DFT results

Task: estimate the DFT-PBEsol result for Hg2Ge2N3Cl3 (R3, #146).
Answer: conduction-band effective mass 0.12 m₀